Computed values

sX-LDA gives a (110)-oriented surface of cubic BaPo [No. 225] (10.0 Å thick layer) a calculated band-gap energy of 1.7 eV.

DFT-r2SCAN predicts that Au substituting for Mg (next to 2 S and 4 Se) in Mg5S4Se [I4/mmm] (1 in 25) has a lattice parameter a of 3.715 angstrom, a c-axis length of 26.54 angstrom, an average bond length at the dopant site (6 nearest neighbors) of 2.701 angstrom and a per-atom volume change ΔV/V0 of 0.607 %.

HSE06+D3(BJ) predicts that a nanosheet of monoclinic HfVS2Se2 [No. 8] (1-layer) has a calculated band-gap energy of 0.0 eV.

DFT-r2SCAN predicts that a B_Si center in Zn2SiO4-V [No. 74] (substitution level 1/4) has a substitution energy E_sub of 4.1 eV.

DFT-r2SCAN predicts that a (100)-oriented surface of orthorhombic Pd2PtGe2 [No. 36] (3.8 Å thick layer) has an average nearest-neighbor distance of 2.404 angstrom, a distance between the top and bottom atomic planes of the slab of 2.129 angstrom and a closest atom–atom distance of 2.352 angstrom.

HSE06+D3(BJ) gives a neutral Ta_Mo center in orthorhombic VMo2TaS8 [No. 44] (24-atom host supercell) a D(E) averaged from about 0.4 eV below to about 0.4 eV above EF of 0.134 states/eV per atom, a spin polarization near EF of 2.86 %, a net spin magnetisation per cell of 4.005 μB and a maximum atom-resolved spin moment of 1.438 μB.

DFT-PBEsol gives orthorhombic ordered In0.125Ga0.125Al0.75P0.5As0.5 [No. 44] a hole effective mass mh* harmonically averaged over directions of 0.240 m_0 and an energy relative to the composition-weighted average of InAl3P2As2 and GaAl3P2As2 in their Amm2 forms of 1.994 meV atom⁻¹.

DFT-PBEsol predicts that a Se_As center (next to 1 Al and 3 Ga) in trigonal ordered Ga1.5Al0.5NAs [No. 156] (substitution level 1/8) has a lattice parameter a of 3.564 angstrom, a c-axis length of 11.97 angstrom, an average bond length at the dopant site (4 nearest neighbors) of 2.448 angstrom and a per-atom volume change ΔV/V0 of 0.744 %.